We ran DFT (r2SCAN) on Sc5Sn (space group Cmmm, #65) and found that its avg. Bader vol. (Sc) is 19.2 Å^3 and its avg. Bader vol. (Sn) is 40.9 Å^3. We ran DFT (r2SCAN) on LiNb3O8 (space group Cm, #8) and found that its avg. Bader vol. (Li) is 3.2 Å^3, its avg. Bader vol. (Nb) is 9.5 Å^3 and its avg. Bader vol. (O) is 15.6 Å^3. When Cs2BeSiS4 (space group Fddd, #70) is calculated with r2SCAN+rVV10, the avg. Bader vol. (Cs) is 37.8 Å^3, the avg. Bader vol. (Be) is 2.0 Å^3, the avg. Bader vol. (Si) is 5.5 Å^3 and the avg. Bader vol. (S) is 35.0 Å^3. We ran r2SCAN+rVV10 on Cu2IBr (space group I-42d) and found that its avg. Bader vol. (Cu) is 15.9 Å^3, its avg. Bader vol. (I) is 36.4 Å^3 and its avg. Bader vol. (Br) is 29.5 Å^3. When ZnAl (space group Cm) is calculated with DFT (r2SCAN), the avg. Bader vol. (Zn) is 16.2 Å^3 and the avg. Bader vol. (Al) is 14.3 Å^3. We ran DFT (r2SCAN) on TaNb6W (space group P4/mmm, #123) and found that its avg. Bader vol. (Ta) is 19.4 Å^3, its avg. Bader vol. (Nb) is 16.8 Å^3 and its avg. Bader vol. (W) is 21.4 Å^3. When K3BiF6 (space group P21/c) is calculated with DFT (r2SCAN), the avg. Bader vol. (K) is 20.2 Å^3, the avg. Bader vol. (Bi) is 17.7 Å^3 and the avg. Bader vol. (F) is 18.7 Å^3. When La3TiSe6 (space group Cmc21) is calculated with r2SCAN+rVV10, the avg. Bader vol. (La) is 22.2 Å^3, the avg. Bader vol. (Ti) is 13.1 Å^3 and the avg. Bader vol. (Se) is 35.9 Å^3. We ran DFT (r2SCAN) on Y4Mg3Rh2 (space group P2/m) and found that its avg. Bader vol. (Y) is 20.2 Å^3, its avg. Bader vol. (Mg) is 24.5 Å^3 and its avg. Bader vol. (Rh) is 34.8 Å^3. We ran DFT (r2SCAN) on ZrVAl (space group Imma, #74) and found that its avg. Bader vol. (Zr) is 17.4 Å^3, its avg. Bader vol. (V) is 16.7 Å^3 and its avg. Bader vol. (Al) is 19.5 Å^3. We ran DFT (r2SCAN) on La2Rh5As2 (space group P4/mmm) and found that its avg. Bader vol. (La) is 19.3 Å^3, its avg. Bader vol. (Rh) is 18.5 Å^3 and its avg. Bader vol. (As) is 17.0 Å^3. We ran r2SCAN+rVV10 on Cs2CeSnS4 (space group P2/m, #10) and found that its avg. Bader vol. (Cs) is 36.5 Å^3, its avg. Bader vol. (Ce) is 19.2 Å^3, its avg. Bader vol. (Sn) is 22.7 Å^3 and its avg. Bader vol. (S) is 31.6 Å^3. We ran DFT (r2SCAN) on BiCu2S3 (space group Fdd2) and found that its avg. Bader vol. (Bi) is 25.0 Å^3, its avg. Bader vol. (Cu) is 13.5 Å^3 and its avg. Bader vol. (S) is 24.4 Å^3. We ran r2SCAN+U+rVV10 on Mg5MnI12 (space group C2/m, #12) and found that its avg. Bader vol. (Mg) is 6.5 Å^3, its avg. Bader vol. (Mn) is 13.6 Å^3 and its avg. Bader vol. (I) is 47.4 Å^3. We ran DFT (r2SCAN) on Na3Pt10Si5 (space group R32, #155) and found that its avg. Bader vol. (Na) is 9.2 Å^3, its avg. Bader vol. (Pt) is 22.9 Å^3 and its avg. Bader vol. (Si) is 9.6 Å^3. We ran DFT (r2SCAN) on TaNb14W (space group Cmmm, #65) and found that its avg. Bader vol. (Ta) is 18.6 Å^3, its avg. Bader vol. (Nb) is 17.6 Å^3 and its avg. Bader vol. (W) is 21.4 Å^3.